{"formula": "rhombohedral Ba₂CdTeO₆", "sg": "R3̄", "case": "neutral O vacancy, 30-atom supercell, referenced to the pure elements", "xc": "HSE06 hybrid DFT", "formation energy [eV]": 3.08}
{"formula": "monoclinic B₆P₅As", "sg": "Cm", "case": "neutral P vacancy (site 4 of 5), 24-atom supercell, referenced to the pure elements", "xc": "r2SCAN meta-GGA", "remark": "doubtful: the cell, or its vacuum, may be too small for this result", "formation energy [eV]": 4.71}
{"formula": "triclinic Pb₇SeTe₆", "sg": "P1̄", "case": "neutral Se antisite on the Te site (site 2 of 3), 28-atom supercell, referenced to the pure elements", "xc": "WC", "formation energy [eV]": -0.33}
{"formula": "hexagonal Hf₃ZrNb₂N₆", "sg": "P6̄m2", "case": "neutral Nb antisite on the Hf site (site 2 of 2), 48-atom supercell, referenced to the pure elements", "xc": "MS-PBEl", "remark": "doubtful: it includes the strain energy of another functional's geometry", "formation energy [eV]": 1.35}
{"formula": "monoclinic Rb₂ThCl₂I₄", "sg": "C2/m", "case": "neutral Cl vacancy, 36-atom supercell, referenced to the pure elements", "xc": "GGA-PBEsol", "formation energy [eV]": 4.26}
{"formula": "monoclinic InGa₅AlSb₇", "sg": "Cm", "case": "neutral Sb antisite on the Ga site (site 4 of 5), 28-atom supercell, referenced to the pure elements", "xc": "HSE06 hybrid DFT", "remark": "doubtful: it includes the strain energy of another functional's geometry", "formation energy [eV]": 2.21}
{"formula": "tetragonal SrCaTe₄", "sg": "P4/nbm", "case": "neutral Sr vacancy, 24-atom supercell, referenced to the pure elements", "xc": "HSE06 hybrid DFT", "remark": "doubtful: it includes the strain energy of another functional's geometry", "formation energy [eV]": 4.85}
{"formula": "rhombohedral Ti₄V₉", "sg": "R3̄m", "case": "neutral Ti vacancy (16-fold site), supercell of 52 atoms, under titanium-rich conditions", "xc": "DFT-LDA", "remark": "doubtful: it includes the strain energy of another functional's geometry", "formation energy [eV]": 4.24}